Simulation summary

[LAK on r2SCAN geometries] amorphous InGaZnO4 generated with a cooling rate of 270 K/ps, In atom (bonded to 4 O; to 5 O without the defect; 2.53 Å from the defect) at an O vacancy (charge +2; the missing O was bonded to 2 In and 2 Zn; nearest metals Zn at 1.6 Å, Zn at 1.9 Å, In at 2.5 Å, In at 2.6 Å and Ga at 3.0 Å) (remark: such values missed their lab check, which had only other elements; a learned potential made the glass; includes a lasting rearrangement of the glass): quadrupole coupling C_Q of ¹¹⁵In = 233 MHz
[HSE06] monoclinic hafnia, nitrogen at the oxygen position, O site, CN = 3 (Hf), d_avg = 2.08 Å, M = 0 μB (q = +5), 1 μB (q = +4) (remark: it has rearranged away from the named sites; an unsure charge correction; such values missed their lab check): relaxation energy (charge +5, from the geometry of charge +4) = 1.35 eV, Huang Rhys factor (charge +5, from the geometry of charge +4) = 35, effective phonon energy (charge +5, along the +5/+4 configuration coordinate) = 33 meV, relaxation energy (charge +4, from the geometry of charge +5) = 1.46 eV, Huang Rhys factor (charge +4, from the geometry of charge +5) = 35, effective phonon energy (charge +4, along the +5/+4 configuration coordinate) = 37 meV
[ωB97X-D3(BJ)] gaseous ZnCl(O2CH)⁺, doublet, rearranged, cation of: chloro(formato)zinc: zero-point energy = 0.628 eV, lowest harmonic wavenumber = 54 cm-1, highest harmonic wavenumber = 3018 cm-1
[r2SCAN+rVV10] Si3N4 (amorphous), reaction Si-N + H2S → Si-SH + H-N of one molecule with one Si-N bond, one bond chosen as representative, 1.81 Å long, coordination 4 N at the attacked Si and 3 Si at the leaving N, angles to the bond at that N 114° and 125° (remark: this method missed its lab check on reaction energies; a learned potential made the glass; other bonds change too): reaction energy (from the free gas and the empty glass, negative if favourable) = 3.91 eV
[scalar-relativistic LDA] isolated neutral Lu–Pt atom pair, lowest-energy state found, zero impact parameter, as a function of c.m. collision energy (remark: not checked against measurements): distance of closest approach (at 300 eV) = 0.981 Å, distance of closest approach (at 1000 eV) = 0.759 Å, distance of closest approach (at 3000 eV) = 0.578 Å
[CCSD(T)//ωB97X-D3(BJ)] gas-phase dissociation InMePh → InMe + Ph (remark: not checked against measurements): bond dissociation energy at 0 K = 1.54 eV
[r2SCAN] lutetium-doped AlN, hexagonal BN-like polymorph with planarity enforced, 33.3% cation-site doping, on a wurtzite-phase (0001) template at +1% epitaxial strain, single quasirandom Al32Lu16N48 supercell (remark: not checked against measurements): energy relative to the wurtzite film = 265.2 meV per formula unit
[r2SCAN+rVV10] (001)-oriented polar orthorhombic ZrO2 (space group Pca2_1) between short-circuited (0001)-oriented zirconium electrodes, 8-cation-layer monodomain film, sharp interfaces, hcp Zr electrodes strained to the film lattice, P referenced to cubic fluorite (remark: this method missed its lab check; the electrode is strained by up to 6.2%; an electrode reconstructed; includes any change in the interface's bonding): change in the electron barrier on polarization switching (pointing away from the electrode minus toward it) = -0.18 eV, change in the electron barrier on polarization switching (pointing away from the electrode minus toward it, scaled to a thick film) = -0.18 eV, effective screening length = -0.014 Å
[r2SCAN+rVV10] short-circuited metal-insulator-metal stack (metal: Mo(110), insulator: wurtzite Al0.67Sc0.33N(0001)), 8 cation planes thick, ordered alloy with zigzag chains of the rarer cation, bcc Mo strained to fit the film, abrupt single-domain model, with 1 N added for each outermost cation at its top interface, polarized away from the top interface, at the interface that the polarization points away from (remark: not checked against measurements; an electrode reconstructed): areal density of contacts from the film's N to the electrode's Mo = 57.9 per nm², shortest length of contacts from the film's N to the electrode's Mo = 1.94 Å, mean length of contacts from the film's N to the electrode's Mo = 2.09 Å, areal density of contacts from the film's Al to the electrode's Mo = 8.4 per nm², shortest length of contacts from the film's Al to the electrode's Mo = 2.65 Å, mean length of contacts from the film's Al to the electrode's Mo = 3.07 Å
[rev-vdW-DF2//r2SCAN+rVV10] W(CO)6 adsorbed on hydroxylated wurtzite ZnO(10-10), with 3.0 terminal OH, 3.0 bridging OH and 3.0 H2O per nm², molecularly adsorbed at 0.75 per nm² (remark: not checked against measurements): adsorption energy (negative if bound) = -0.39 eV
[ωB97M-V//PBE0-D3(BJ)] the gas-phase reaction SiI3N(CH3)2 → SiIN(CH3)2 + I2 (remark: this method missed its lab check on main-group barriers; the program warned about an electronic state): activation enthalpy at 298 K (one step) = 282.5 kJ/mol
[r2SCAN ΔSCF on r2SCAN+rVV10 geometries] pristine Cu(111), In atom (in C6H15InN; bonded to 2 C, and to 3 Cu of the surface) of reacted (3-dimethylaminopropyl)dimethylindium (split into C6H15InN (on Cu) and CH3 (on Cu)), θ = 1.14 nm⁻² (remark: not checked against measurements; other products may be lower): core-level In 3d5/2 binding-energy shift (relative to In bonded to 3 C and N in gaseous InMe2(dmp), after adding the adsorbate-free surface's work function) = -0.61 eV, initial-state part of the In 3d5/2 shift (relative to In bonded to 3 C and N in gaseous InMe2(dmp), after adding the adsorbate-free surface's work function) = 2.00 eV, final-state (screening) part of the In 3d5/2 shift (relative to In bonded to 3 C and N in gaseous InMe2(dmp), after adding the adsorbate-free surface's work function) = -2.61 eV